hydroxylated α-Al2O3(0001), with 15.3 bridging OH per nm², C atom (bonded to 3 H and Al; one of 2 alike) of intact adsorbed AlMe2F, coverage 0.73 per nm²; r2SCAN+rVV10; shortest bond length C-H 1.09 Å; longest bond length C-H 1.10 Å; bond length C-Al 1.97 Å; height above the adsorbate-free surface's top heavy atom 2.8 Å
bare CoSi2(111) slab whose topmost trilayer is Si–Co–Si, C atom (bonded to 3 H and N; one of 8 alike) of intact adsorbed Sn(NMe2)4, θ = 0.91 nm⁻²; r2SCAN+rVV10 (remark: partly dissociated, with a bond stretched by over 18%; at best metastable, as a reacted form is lower); shortest bond length C-H 1.09 Å; longest bond length C-H 1.10 Å; bond length C-N 1.46 Å; height above the adsorbate-free surface's top heavy atom 2.5 Å
clean (-111) face of ZrO2 in the monoclinic phase, C atom (bonded to 3 H and O) of intact adsorbed MeOH, θ = 0.75 nm⁻²; r2SCAN+rVV10; shortest bond length C-H 1.09 Å; longest bond length C-H 1.10 Å; bond length C-O 1.43 Å; height above the adsorbate-free surface's top heavy atom 1.8 Å
(111) surface of iridium with 25% of its fcc hollows occupied by oxygen in a 2×2 superstructure, C atom (bonded to 3 H and Si; C-Si 1.90 Å) of intact adsorbed SiMe4, θ = 0.98 nm⁻²; r2SCAN+rVV10; shortest bond length C-H 1.09 Å; longest bond length C-H 1.13 Å; height above the adsorbate-free surface's top heavy atom 1.4 Å
amorphous Si3N4 with 4.3 NH2 and 4.3 NH per nm², C atom (in C6H18HfN3; bonded to 3 H and N; one of 6 alike) of the adsorbed product of the step N-H* + Hf(NMe2)4 → N-Hf(NMe2)3* + HNMe2, coverage 0.86 per nm²; r2SCAN+rVV10 (remark: one small patch, and a learned potential made the glass; the surface is metastable, as it has a lower form; the product may have lower forms); shortest bond length C-H 1.09 Å; longest bond length C-H 1.10 Å; bond length C-N 1.45 Å; height above the adsorbate-free surface's top heavy atom 3.2 Å
bare InP(110), C atom (in C2H6N; bonded to 3 H and N; one of 2 alike) of the adsorbed product of the step Hf(NMe2)4 → Hf(NMe2)3* + NMe2*, coverage 0.68 per nm²; r2SCAN+rVV10 (remark: the product may have lower forms); shortest bond length C-H 1.09 Å; longest bond length C-H 1.10 Å; bond length C-N 1.44 Å; height above the adsorbate-free surface's top heavy atom 2.0 Å
bare rutile TiO2(110), C atom (in C2H6N; bonded to 3 H and N; one of 2 alike) of the adsorbed product of the step Hf(NMe2)4 → Hf(NMe2)3* + NMe2*, coverage 0.87 per nm²; r2SCAN+rVV10 (remark: the product may have lower forms); shortest bond length C-H 1.09 Å; longest bond length C-H 1.10 Å; bond length C-N 1.45 Å; height above the adsorbate-free surface's top heavy atom 1.6 Å
TiN(100) (clean surface), C atom (bonded to 2 H and 2 C; 2.9 Å above the adsorbate-free surface's top heavy atom) of intact adsorbed butanal, θ = 0.86 nm⁻²; r2SCAN+rVV10; shortest bond length C-H 1.09 Å; longest bond length C-H 1.11 Å; shortest bond length C-C 1.52 Å; longest bond length C-C 1.53 Å